DFT results

Formula; Symmetry; Case; Functional; Remark; Electron work function [eV]
CaMgYZn; P4mm; (110) facet, film 7.6 angstroms in thickness; r2SCAN+SOC; -; 3.2
SrAgCu; P6̄m2; (112̄0) facet, film 6.7 angstroms in thickness; HSE06; doubtful; 3.2